| formula | space group | case | method | remark | total-energy difference E − E_Pnma [meV atom⁻¹] |
|---|---|---|---|---|---|
| cubic BiF3 | - | started as Fm-3m | r²SCAN+D3(BJ) | doubtful: it includes the strain energy of another functional's geometry | 207.5 |
| O3SrZr | P4/mbm | - | LDA | doubtful: it includes the strain energy of another functional's geometry | 22.57 |
| anatase TiO2 | I41/amd | - | Buckingham (force field) | - | -242.8 |
| CaF2 | Pmc2_1 | - | SCAN | doubtful: it includes the strain energy of another functional's geometry | 174.4 |
| high-temperature tetragonal NbO5P | - | started as P4/nmm | MACE-MPA-0+D3(BJ) (machine-learned potential) | - | -8.70 |
| AgTe | F-43m | - | LDA | doubtful: it includes the strain energy of another functional's geometry | 81.31 |
| PtSi | Pm-3m | - | PBE | doubtful: it includes the strain energy of another functional's geometry | 452.8 |
| GeS | F-43m | - | PBE | doubtful: it includes the strain energy of another functional's geometry | 304.8 |